Simulation summary

With r2SCAN+rVV10, we obtain for Al0.75Sc0.25N (wurtzite), Zn content 4.17% and Hf content 4.17% of cation sites (fully relaxed, one Al32Sc12Hf2Zn2N48 SQS, lowest unconstrained polarization switching pathway found for 48 f.u.) (remark: not checked against measurements) a switching barrier Eb of 69.2 meV per formula unit.

With r2SCAN on r2SCAN+rVV10 geometries, we obtain for one H2O molecule in non-crystalline ZrSiO4 (most stable site in a single supercell, center 1.96 Å from the nearest unperturbed host atom, shortest guest–host distance d(H–O) = 1.60 Å) (remark: not checked against measurements; a learned potential made the glass; bonds of the glass change; for the intact gas, which may also react with the glass) a dissolution energy (referenced to the free gas, negative if favorable) of -1.15 eV.